First-principles data

Task: estimate the r²SCAN result for ruthenium diffusion by exchange with a vacancy in zirconium in P6₃/mmc (Zr-site substitutional–vacancy pair, vacancy also on the Zr site).
Answer: magnetic moment of the ruthenium atom in the minimum-energy configuration 0.0 Bohr magnetons, relaxation volume Ω_rel of the lowest-energy state -24.9 Å^3 and minimum Ru-Zr distance in the ground state 2.74 Å

Task: estimate the HSE06 on r2SCAN geometries result for an In atom (bonded to 5 O; 2.86 Å from the defect) at interstitial H (charge -1; as a hydroxyl; nearest metals In at 2.7 Å, In at 2.7 Å, In at 2.9 Å, In at 3.1 Å and Zn at 3.1 Å) in a-In-Zn-O (cation ratio In:Zn = 1:1) (remark: such values missed their lab check, which had only other elements; a learned potential made the glass; it may ionize in a larger cell; metals trap two of the electrons, and in HSE06 such forms are almost never as stable as charge +1; includes a lasting rearrangement of the glass; the sign means little, as η is near 1).
Answer: quadrupole coupling constant C_Q of ¹¹⁵In 137 MHz

Task: estimate the optB88-vdW//rev-vdW-DF2 result for the reaction Ir(Me-amd)* → Ir(CH3NC(CH3)NCH2)* + H* on Ir(111) (Me-amd: N,N'-dimethylacetamidinate) (remark: this method puts whole depositions too far uphill).
Answer: ΔE_rxn (species adsorbed separately) -0.13 eV

Q: What does HSE06 give for O at an interstitial site in amorphous In-Ga oxide (In:Ga = 3:1 at. ratio) (E_F = E_CBM, μ_O = ½E(O₂), peroxide site, bond lengths at q = 0: O(1)–Ga 1.95 Å, O(1)–In 2.22 Å, O(2)–Ga 1.93 Å, O(2)–In 2.33 Å) (remark: a learned potential made the glass; not checked against measurements, and a related check on crystals missed; a single hole may be bound too weakly; one site in one model)?
A: The E_f (q = -1) is 1.02 eV.

Q: What does LDA on r2SCAN+rVV10 geometries give for a free-standing (011) film of 8 cation layers cut from polar orthorhombic (Pca21) Hf0.5Zr0.5O2 (polar axis c, Hf and Zr in alternate planes, with 1 × (O replaced by N on the positive face and H⁺ added on the negative face) per 37 Å² cell) (remark: not checked against measurements; rough, as the bare film leaves this phase)?
A: The ΔE_rxn per surface charge pair for bare slab + NH₃ → modified slab + H₂O is 1.974 eV.

Q: What does r2SCAN+rVV10//rev-vdW-DF2 give for the reaction Ni(iPr-dad)2(g) + 6 Al(CH3)2Cl(g) → NiAl3(s) + 3 Al(CH3)Cl2(g) + 6 CH3CCH(g) + 3/2 C2H2(g) + 4 HCN(g) + 14 H2(g) (iPr-dad: 1,4-diisopropyl-1,4-diazabutadiene) (remark: this method missed its lab check, putting depositions too far uphill)?
A: The reaction energy without zero-point or thermal corrections is 28.06 eV, the Gibbs reaction energy at 200 °C, all gases at 1 bar each is 10.82 eV, the Gibbs reaction energy at 300 °C, all gases at 1 bar each is 7.94 eV and the Gibbs reaction energy at 400 °C, all gases at 1 bar each is 5.03 eV.

Task: estimate the r²SCAN result for WSi2 in I4/mmm (C11b structure, under a constant hydrostatic tension of 2 GPa, in shear on (110) along [1-11], other stresses relaxed, stress and strain counted from the hydrostatic state).
Answer: strain along the plane normal under 21% shear 3.1 %, strain along the plane normal under 24.5% shear 4.1 % and strain along the plane normal under 28% shear 5.1 %

Q: What does r2SCAN+rVV10 give for a 6-atom Mn cluster on the bare TiN(100) surface (lowest-energy isomer identified, without surface reaction) (remark: this method missed its lab check)?
A: The energy released per atom when isolated adatoms aggregate into the cluster (positive if exothermic) is 0.96 eV, the energy to remove one atom from the cluster as an isolated adatom is 1.06 eV, the E_b = (E_slab + n E_atom − E_cluster/slab)/n is 2.57 eV, the E_4 + E_2 − E_N (adsorbed clusters, N the total number of atoms) is 1.47 eV and the E_3 + E_3 − E_N (adsorbed clusters, N the total number of atoms) is 2.16 eV.

Task: estimate the PBEsol on rescaled r2SCAN geometries (VASP) result for Ge on P's site at the intrinsic stacking fault on (111) in GaP in F-43m (charge -1) (remark: not checked against measurements; uncertain by about 0.005 eV from the potential step across the fault).
Answer: dopant segregation energy at the site closest to the fault plane, taken from the side of the polar fault with the lower dopant energy, negative values meaning segregation is favored 0.002 eV and minimum segregation energy over sites near the planar fault, for the side of the polar fault on which the defect has the lower energy, negative if bound to the fault -0.004 eV

Q: What does rev-vdW-DF2 give for the reaction Ti(CH3)2Cp2* → Ti(CH2)(CH3)Cp2* + H* on Si-terminated TiSi(210) (axes b < c < a) (remark: this method missed its lab check; the barrier may be too low, as DFT didn't follow the whole path)?
A: The activation barrier relative to the adsorbed reactant is 1.01 eV and the apparent activation energy relative to the gas-phase reactant is -0.06 eV.

Q: What does r2SCAN+rVV10 give for BuOH adsorbed on amorphous SiO2 with 4.1 Si-CH3 per nm² (adsorbed as the whole molecule, 0.69 per square nanometre) (remark: not checked against measurements; one small patch, and a learned potential made the glass)?
A: The energy of adsorption, negative when adsorption is favorable is -0.60 eV.

Q: What does r²SCAN give for an O atom (bonded to 1 Ga and 2 Zn; 3.95 Å from the defect) at interstitial H (charge +1; as a hydroxyl; nearest metals Ga at 2.3 Å, Ga at 2.3 Å, Zn at 2.5 Å, In at 2.9 Å and In at 3.0 Å) in amorphous InGaZnO4 of low density (5.53 g/cm³) (remark: such values missed their lab check; a learned potential made the glass; includes a lasting rearrangement of the glass)?
A: The NQCC C_Q for ¹⁷O is 5.16 MHz and the electric field gradient asymmetry parameter is 0.55.

Task: estimate the r2SCAN+rVV10 result for tetragonal P42/nmc ZrO₂ with C substituting 6.25% of the cations (stress-free, Zr₃₀C₂O₆₄ SQS supercell, one configuration) (remark: not checked against measurements; the tetragonal cell is distorted, and is tetragonal only on average).
Answer: average high-frequency dielectric constant ε_∞ 4.91

Q: What does scalar-relativistic LDA give for an isolated neutral N–Lu atom pair (pair energy minus the sum of the isolated-atom energies, lowest state found) (remark: not checked against measurements)?
A: The interatomic potential at 1.1 Å is 20.24 eV, the interatomic potential at 1.2 Å is 9.784 eV, the interatomic potential at 1.3 Å is 3.471 eV, the interatomic potential at 1.4 Å is -0.409 eV, the interatomic potential at 1.5 Å is -2.764 eV and the interatomic potential at 1.6 Å is -4.165 eV.

Task: estimate the LAK ΔSCF on r2SCAN geometries result for an O atom (neighbours Zn at 1.94 Å (which has 4 O), In at 2.07 Å (5 O), In at 2.19 Å (6 O), Ga at 2.32 Å (5 O)) in amorphous InGaZnO_x (In/Ga/Zn molar ratio 2/1/1) (no defects, quench #1) (remark: not checked against measurements; a learned potential made the glass).
Answer: O 1s chemical shift in binding energy, referenced to the average of all O sites in the defect-free film -0.35 eV

Task: estimate the HSE06 on r2SCAN geometries result for a Zn atom (bonded to 4 O; 2.47 Å from the defect) at interstitial H (charge -1; as H on metal; nearest metals Zn at 1.6 Å, In at 2.1 Å, Zn at 2.5 Å, Ga at 2.5 Å and Zn at 3.2 Å) in amorphous InGaZnO_x (In/Ga/Zn molar ratio 2/1/2) (remark: such values missed their lab check; a learned potential made the glass; usually not the lowest form at this charge; includes a lasting rearrangement of the glass).
Answer: ⁶⁷Zn quadrupole coupling C_Q (eQV_zz/h) -13.8 MHz

Q: What does dielectric-dependent range-separated hybrid r2SCAN give for a vacancy of Mo beside an adatom of H in free-standing monolayer 2H-MoS2?
A: The charge state with the lowest formation energy at midgap E_F is 0.00 e, the largest stable q (signed) is 1 e and the lowest thermodynamically stable charge state is -2 e.

Task: estimate the rev-vdW-DF2//r2SCAN+rVV10 result for the reaction N-H* + WF6 → N-WF5* + HF (first ligand exchange) on NH₂/NH-terminated β-Si₃N₄(0001) (6.0 NH₂ nm⁻², 6.0 NH nm⁻²) (1.50 nm² supercell) (remark: not checked against measurements; other bonds change too).
Answer: binding energy before reaction (negative if bound) -0.81 eV, reaction energy ΔE, separated reactants → separated products -0.58 eV, product-complex energy relative to the separated reactants (products adsorbed, not yet desorbed) -0.52 eV and desorption energy of the gas-phase product -0.06 eV

Q: What does transition-state theory on r2SCAN+rVV10 give for (cyclopentadienyl)tris(dimethylamido)hafnium adsorbed on a full inhibitor layer of butanoic acid (bound by nPrCOOH → C4H7O2* + ½ H2; 6.3 per nm²) on clean Ru(0001) (1.57 nm² supercell, gas pressure 10 Pa) (remark: not checked against measurements; with estimated vibrations)?
A: The log10 θ_eq of the intact molecule at 250 °C, neglecting reactions is -10.1.

Q: What does transition-state theory with Eckart tunneling on PBE0-D3(BJ)//ωB97X-D3(BJ) give for the gas-phase reaction MoO2Br2 + SiF(OH)(OSiH3)2 → MoO2(OSiF(OSiH3)2)Br + HBr (second reactant: a molecular model of a silanol beside a fluoride; surface modeled: silica) (remark: not checked against measurements)?
A: The log10 k at 100 °C (high-pressure limit, k in cm³ molecule⁻¹ s⁻¹) is -22.4, the log10 k at 200 °C (high-pressure limit, k in cm³ molecule⁻¹ s⁻¹) is -21.4, the log10 k at 300 °C (high-pressure limit, k in cm³ molecule⁻¹ s⁻¹) is -20.6 and the log10 k at 400 °C (high-pressure limit, k in cm³ molecule⁻¹ s⁻¹) is -20.1.

Q: What does ωB97M-V/C-PCM//B3LYP-D4 give for the breaking of the Si-O bond in a cluster model of SiO₂, Si(OH)F₂-OSiH₃, on reaction with NH₂O⁻ in the aqueous phase (3 additional explicit water molecules, 1 M etchant, associative mechanism) (remark: this method missed its lab check)?
A: The free energy of activation ΔG_act (25 °C, max. rise from reactants or any prior minimum) is 77.1 kJ mol⁻¹ and the log10 k (Eyring, per bond, k in s⁻¹, 25 °C, 1 M etchant) is -0.7.

Task: estimate the r²SCAN result for an O atom (bonded to 1 Ga and 2 Zn; 3.61 Å from the defect) at interstitial H (charge +1; as a hydroxyl; nearest metals Zn at 2.4 Å, Zn at 2.5 Å, Zn at 2.5 Å, Zn at 2.6 Å and Ga at 2.8 Å) in amorphous InGaZnO_x (In/Ga/Zn molar ratio 1/3/6) (remark: such values missed their lab check; a learned potential made the glass).
Answer: NQCC C_Q for ¹⁷O -4.47 MHz and electric field gradient asymmetry parameter 0.85

Q: What does HSE06 give for the V_Hf–V_O complex in monoclinic hafnium oxide (charge -1, spin 1/2, on the O site with 3 Hf at a mean 2.08 Å, about C1 symmetry, nucleus: O with 3 Hf at 2.04 to 2.11 Å, 2.55 Å from the atom with the most spin) (remark: this charge is never the stable one)?
A: The ¹⁷O isotropic hyperfine coupling constant is -2.98 MHz, the anisotropic ¹⁷O hyperfine coupling constant b (A∥ = a + 2b) is -3.26 MHz, the Voronoi spin population of the atom is 0.015 electrons, the net s-electron spin within the atom's projector augmented-wave sphere is 0.001 electrons and the p-projected spin magnetization within the atom's PAW sphere is 0.015 electrons.

Q: What does B2GP-PLYP-D3(BJ)//ωB97X-D3(BJ) give for dissociative electron ionisation of an isolated OsO₃F molecule into OsO₃⁺, atomic fluorine and 2 outgoing electrons (remark: not checked against measurements; spin-contaminated)?
A: The 0 K thermochemical threshold energy is 13.85 eV.

Q: What does ωB97M-V//ωB97X-D3(BJ) give for gaseous MoF2Cl (name: chlorodifluoromolybdenum)?
A: The lowest-energy spin multiplicity is 4.

Q: What does r2SCAN on r2SCAN+rVV10 geometries give for a surface Cu atom (bonded to 9 Cu, and to Cl of the adsorbate; 0.1 Å above the adsorbate-free surface's top heavy atom; one of 4 alike) beside reacted SiCl4 (split into Cl3Si (on Cu) and Cl (on Cu)) on bare Cu(111) (coverage 1.14 per nm²) (remark: other products may be lower)?
A: The atoms-in-molecules (AIM) charge on Cu in the ground state is 0.10 e, the Bader charge of Cu with the core hole (hole charge included) is 0.61 e and the CLS_max − CLS_min for Cu 2p3/2 over like atoms (initial state) is 0.08 eV.

Task: estimate the HISS result for Sb_Al in α-alumina in R-3c (spin magnetic moments of 0 and 1 μB in charge states 0 and -1, respectively) (remark: such values missed their lab check).
Answer: 0 K emission peak width (FWHM) for capture of a VBM hole by the -1 charge state 0.62 eV

Task: estimate the r²SCAN result for Fe_Al in nickel monoaluminide in Pm-3m (rich limits from the elemental reference phases or the onset of spontaneous vacancy formation, neglecting secondary compound phases) (remark: not checked against measurements).
Answer: Fe impurity formation energy in the Ni-rich limit, referenced to bulk Fe 0.06 eV and Fe impurity formation energy in the Al-rich limit, referenced to bulk Fe 1.11 eV

Q: What does r2SCAN+rVV10 with PBEsol's Born charges and ε∞ give for rutile TiO2 with 1 Mg for Ti and 1 O vacancy in 8 formula units (lowest arrangement found, (110) film clamped to the lattice of IrO2, space group Cm, the ideal rutile cell's axes a ≤ b, single domain at 0 K and fixed strain) (remark: this method missed its lab check; functionals disagree on whether it's polar; for one orientation of the dopants; the cell is polar, so this may be a frozen ferroelectric's response; undoped rutile TiO2 comes out much too soft)?
A: The smallest principal static dielectric constant ε_s,min is 55.2, the intermediate principal component of the diagonalized static dielectric tensor is 67.9 and the maximum static dielectric eigenvalue ε_max is 78.5.

Q: What does HSE06 on r2SCAN geometries give for an H atom (neighbours Ga at 1.66 Å (which has 3 O), Ga at 1.71 Å (4 O); nearest O at 2.46 and 2.63 Å) at an O vacancy holding one H (charge 0; as H on metal; the missing O was bonded to 3 Ga; nearest metals Ga at 1.8 Å, Ga at 1.9 Å, Ga at 2.2 Å, Ga at 3.3 Å and In at 3.9 Å) in a-In-Ga-O (cation ratio In:Ga = 1:5) (remark: a learned potential made the glass; the structure isn't a minimum in HSE06; this form is never the stable one in HSE06)?
A: The s-channel spin population in the atom's projector augmented-wave sphere is 0.002 electrons.

Task: estimate the r²SCAN result for a free-standing [100] nanowire (d = 0.79 nm) of Mo₃Al in Pm-3n (modeled as a periodic Al₄Mo₁₂ cell of 16 atoms) (remark: this method missed its lab check on elements' work functions; magnetic here, unlike the bulk, perhaps spuriously).
Answer: work function 4.19 eV

Task: estimate the r2SCAN+rVV10 result for polar o-ZrO₂ with 3.12% of the cations replaced by Sr and 1.56% of the O sites left vacant as compensation (biaxially strained (+1%) (001) film, single Zr₃₁SrO₆₃ SQS, coherent polarization reversal by exchange of the polar and nonpolar spacer layers) (remark: not checked against measurements).
Answer: ΔE between final and initial polarization states, E_final − E_initial, with dopants kept on their original sites 17.7 meV per formula unit and P_s = ΔP/2 along the c axis 45.4 μC/cm2